zinc-blende SiGe [F-43m], Au on Si's site, an ordered alloy, charge +1, spin 1, about C1 symmetry, nucleus: Si with 4 Ge at 2.38 to 2.42 Å, 3.98 Å from the atom with the most spin / PBEsol on HSE06 geometries (remark: the ground state is unsure; the isotropic part lacks core polarization) / ²⁹Si a_iso -5.23 MHz / ²⁹Si anisotropic HFCC A_aniso (A∥ = A_iso + 2A_aniso) -1.70 MHz
a single Mn adatom on Ru(10-10) / DFT-PBEsol / nearest-neighbor Ru distance at the lowest-energy site 2.50 Å / adsorption height at the most stable site, measured from the clean surface's topmost atom 1.43 Å / q_Bader at the most stable adsorption site 0.50 e / adatom spin moment magnitude (Hirshfeld) at the preferred adsorption site 3.72 Bohr magnetons
β-gallium sesquioxide, tellurium substituting for oxygen (Te_{O}), charge +1, spin 1/2, on the O site with 3 Ga at a mean 1.91 Å, about Cs symmetry, nucleus: O with 4 Ga at 1.87 to 2.14 Å, 3.09 Å from the atom with the most spin / DFT-HSE06 (remark: this charge is never the stable one) / a_iso(¹⁷O) -14.3 MHz / anisotropic part b of the ¹⁷O hyperfine interaction (A∥ = a_iso + 2b) -3.62 MHz / C_Q(¹⁷O) -1.85 MHz / asymmetry of the EFG tensor 0.30 / spin density integrated over the atom's Voronoi cell 0.022 electrons / l = 0 projected spin population in the atom's PAW sphere 0.002 electrons
planar-constrained hexagonal h-AlN with 8.33% of the cations replaced by Mg and 8.33% by Hf, on a wurtzite-phase (0001) template at +2% epitaxial strain, single quasirandom Al40Mg4Hf4N48 supercell / HSE06 on r2SCAN+rVV10 geometries (remark: this method missed its lab check) / calculated band gap (counting any defect levels) 3.14 eV
dissociation of adsorbed CH3C(C)C(CH)CH3 into adsorbed CH3C(C)C(C)CH3 and H on the Al/Ru-terminated RuAl(110) surface / harmonic transition-state theory on optB88-vdW//rev-vdW-DF2 (remark: the same calculation in rev-vdW-DF2 missed its lab check on barriers) / log10 k_fwd (s⁻¹) at 200 °C 12.0 / log10 k_fwd (s⁻¹) at 300 °C 12.2 / log10 k_fwd (s⁻¹) at 400 °C 12.4 / common logarithm of the rate constant of the back reaction in s⁻¹ per site, at 300 °C and unit coverages 8.8
one Y atom inserted into an a-C:H network containing 36% hydrogen, q = +1 e, averaged over the simulation cells / PBEsol on r2SCAN geometries (remark: not checked against measurements; the glass is a bond-switching model; may be too low, as a lower state was found; a lower path may be missing) / energy barrier to migrate 10 Å from the most stable site 2.48 eV
amorphous In-Ga-O with In:Ga = 1:5, Ga atom (bonded to 5 O; 3.78 Å from the defect) at an O vacancy (charge 0; the missing O was bonded to 1 In and 2 Ga; nearest metals In at 1.4 Å, Ga at 1.5 Å, Ga at 2.5 Å, In at 3.4 Å and Ga at 3.6 Å) / LAK on r2SCAN geometries (remark: such values missed their lab check; a learned potential made the glass; the sign means little, as η is near 1) / ⁷¹Ga quadrupole coupling constant (C_Q) -5.7 MHz
amorphous Ga-Zn-O with Ga:Zn = 2:1, O atom (bonded to 1 Ga and 3 Zn; 3.69 Å from the defect) at an O vacancy holding one H (charge +1; as H on metal; the missing O was bonded to 2 Ga and 1 Zn; nearest metals Ga at 2.1 Å, Zn at 2.4 Å, Ga at 2.5 Å, Ga at 2.6 Å and Zn at 3.2 Å) / DFT-r2SCAN (remark: not checked against measurements; a learned potential made the glass; without the cell's charged background, about 0.2 eV higher per unit of positive charge; with the core hole its sign may differ) / ΔE_B(O 1s, initial state) with respect to the pristine-film O average 0.27 eV / change in the atom's initial-state O 1s binding energy on introducing the defect -0.12 eV
the reaction cyclo[C(CH3)CH2CH2CHCH]* → MeCpH* + H* on Rh(100), MeCpH: 1-methylcyclopentadiene / rev-vdW-DF2 (remark: this method missed its lab check) / reaction barrier measured from the adsorbed reactant 0.20 eV
the gas-phase ligand exchange WBr5 + AlCl3 → WBr4Cl + AlBrCl2 / ωB97X-D3(BJ) / ΔS_r(T = 298 K, P = 1 bar) 11.0 J/(mol K) / zero-point vibrational energy contribution to the heat of reaction 0.3 kJ/mol
A-type lanthanum sesquioxide, hafnium–vacancy complex (Hf_{La}–Vac_{O}), most stable geometry for each charge state / DFT-HSE06 (remark: not checked against measurements) / E_f(strained) − E_f(unstrained) for q = +3 at E_F = E_VBM, hydrostatic ΔV/V_0 = -1.5% -31 meV / E_f(strained) − E_f(unstrained) for q = +3 at E_F = E_VBM, hydrostatic ΔV/V_0 = +1.5% 11 meV / E_form(ε_biax = -2%) − E_form(ε_biax = 0), (001) plane, q = +3, E_F = E_V -206 meV / E_form(ε_biax = +2%) − E_form(ε_biax = 0), (001) plane, q = +3, E_F = E_V 374 meV / change in defect formation energy at -1% strain under uniaxial stress along [100] for charge state +3, most favorable orientation, Fermi level at the VBM 64 meV / change in defect formation energy at +1% strain under uniaxial stress along [100] for charge state +3, most favorable orientation, Fermi level at the VBM 54 meV
8-formula-unit KTaO3 perovskite supercell with 2 Nb substituted for Ta, space group Cm, single quasi-random configuration, relaxed stress-free cell / r2SCAN+rVV10 (remark: not checked against measurements) / O-projected weight of the valence band edge 1 / normalized projection of the CBM onto Ta atoms 0.60 / normalized projection of the CBM onto Nb atoms 0.32 / normalized projection of the CBM onto O atoms 0.05